Calculated properties

With r2SCAN-D4/SMD//B3LYP-D4, we obtain for the aqueous cleavage of the Ge-Si bond of Ge(OSiH3)(SiH3)2-SiH3 (a cluster model of SiGe under its native oxide) by water (3 further explicit waters, in pure water, direct path with no adduct) (remark: this method missed its lab check; the change with temperature is unreliable; ωB97M-V's barriers for Ge and SiGe are far above those from measured etch rates) a log10 of the Eyring rate constant per bond (s⁻¹) in pure water at 80 °C of -11.8 and a log10 of the Eyring rate constant per bond (s⁻¹) in pure water at 160 °C of -8.7. Calculations on the aqueous cleavage of the Ti-N bond of Ti(NH2)3-NHTi(NH2)3 (a cluster model of a nitrogen-rich nitride of Ti) by HCl (reactants plus 3 explicit H2O, preformed etchant complex conc. 1 M, direct non-adduct route) with r2SCAN-D4/SMD//B3LYP-D4 (remark: this method missed its lab check; the change with temperature is unreliable; the metal has fewer neighbors than in many solids, so may react far more easily than its film; the metal may hold too few waters; ωB97M-V's barriers on metals are below measured ones; forms with a further bridge, which can be much lower, were left out) yield a lg(k/s⁻¹) per bond from Eyring theory at 80 °C and c(preassociated etchant) = 1 mol/L of 5.0. With PBE0-D3(BJ)/SMD//B3LYP-D4, we obtain for the aqueous cleavage of the Si-C bond of Si(CH3)2(OH)-CH3 (a cluster model of a low-k organosilicate) by water (3 further explicit waters, in pure water, dissociative path) (remark: this method missed its lab check; the change with temperature is unreliable) a log10 of the Eyring rate constant per bond (s⁻¹) in pure water at 80 °C of -16.8 and a log10 of the Eyring rate constant per bond (s⁻¹) in pure water at 160 °C of -12.9. Calculations on the splitting of the Ge–H bond in GeH(GeH3)2–H (a cluster mimicking Ge) on reaction with NH3 under aqueous conditions (direct mechanism with no adduct intermediate, 3 additional explicit waters, etchant concentration 1 mol/L) with PBE0-D3(BJ)/SMD//B3LYP-D4 (remark: this method missed its lab check; the change with temperature is unreliable; ωB97M-V's barriers for Ge and SiGe are far above those from measured etch rates) yield a log10 of the per-bond transition state theory rate in s⁻¹ at 80 °C in 1 M etchant of -14.2. Calculations on the aqueous cleavage of the Si-O bond of Si(CH3)-O at a corner of the cage Si4O6, whose other corners bear H (a cluster model of a low-k organosilicate) by HF2⁻ (3 additional explicit water molecules, 1 M etchant, associative mechanism) with LC-ωPBE-D3(BJ)/SMD//B3LYP-D4 (remark: this method missed its lab check; the change with temperature is unreliable) yield a log10 of the per-bond transition state theory rate in s⁻¹ at 80 °C in 1 M etchant of 3.3. With LC-ωPBE-D3(BJ)/SMD//B3LYP-D4, we obtain for aqueous Ge-Si scission with HF as the etching species (GeH(GeH3)(SiH3)-SiH3 cluster for SiGe) (direct mechanism with no adduct intermediate, 3 additional explicit waters, etchant concentration 1 mol/L) (remark: this method missed its lab check; the change with temperature is unreliable; ωB97M-V's barriers for Ge and SiGe are far above those from measured etch rates) a log10 of the per-bond transition state theory rate in s⁻¹ at 80 °C in 1 M etchant of -15.8. Calculations on the aqueous cleavage of the Ti-N bond of Ti(NH2)3-NHTi(NH2)3 (a cluster model of a nitrogen-rich nitride of Ti) by HF2⁻ (3 further explicit waters, etchant at 1 mol/L, a path on which the metal first binds the new group) with ωB97M-V/C-PCM//B3LYP-D4 (remark: this method missed its lab check; the change with temperature is unreliable; the metal has fewer neighbors than in many solids, so may react far more easily than its film; the metal may hold too few waters; ωB97M-V's barriers on metals are below measured ones; forms with a further bridge, which can be much lower, were left out) yield a log10 of the per-bond transition state theory rate in s⁻¹ at 80 °C in 1 M etchant of 8.1. Calculations on the oxidation of the Si–H bond in the SiGe cluster model Si(GeH3)(SiH3)2–H by H2O2 in aqueous solution (one-step oxidation, [etchant] = 1 M, 3 extra explicit H2O) with PBE0-D3(BJ)/SMD//B3LYP-D4 (remark: this method missed its lab check; the change with temperature is unreliable; B3LYP-D4 and ωB97M-V disagree, so the saddle may be misplaced) yield a log10 of the per-bond transition state theory rate in s⁻¹ at 80 °C in 1 M etchant of -9.4. With ωB97M-V/C-PCM//B3LYP-D4, we obtain for aqueous Si-O scission with HF as the etching species (SiF3-OSi(OH)F2 cluster for SiO2) (3 additional explicit water molecules, 1 M etchant, associative mechanism) (remark: this method missed its lab check; the change with temperature is unreliable) a log10 of the per-bond transition state theory rate in s⁻¹ at 80 °C in 1 M etchant of 6.9. Calculations on the splitting of Ge(OH)3-OSiH3 (model cluster for the oxide of SiGe) at its Ge–O bond with HF2⁻ as the etchant in aqueous medium (3 additional explicit water molecules, 1 M etchant, associative mechanism) with PBE0-D3(BJ)/SMD//B3LYP-D4 (remark: this method missed its lab check; the change with temperature is unreliable) yield a log10 of the per-bond transition state theory rate in s⁻¹ at 80 °C in 1 M etchant of 5.7. With ωB97M-V/C-PCM//B3LYP-D4, we obtain for H3PO4-promoted Si–O bond cleavage by water in the titanium silicate cluster Si(OH)3-OTi(OH)3 in aqueous solution (3 additional explicit water molecules, 1 M etchant, associative mechanism) (remark: this method missed its lab check; the change with temperature is unreliable; the metal has fewer neighbors than in many solids, so may react far more easily than its film; the metal may hold too few waters; forms with a further bridge, which can be much lower, were left out) a log10 of the per-bond transition state theory rate in s⁻¹ at 80 °C in 1 M etchant of -4.2 and a log10 of the per-bond transition state theory rate in s⁻¹ at 160 °C in 1 M etchant of -3.4. With LC-ωPBE-D3(BJ)/SMD//B3LYP-D4, we obtain for the aqueous cleavage of the Si-H bond of Si(SiH3)(CH3)(OH)-H (a cluster model of silicon with carbon) by F⁻ (3 additional explicit water molecules, 1 M etchant, associative mechanism) (remark: this method missed its lab check; the change with temperature is unreliable) a log10 of the per-bond transition state theory rate in s⁻¹ at 80 °C in 1 M etchant of -2.8.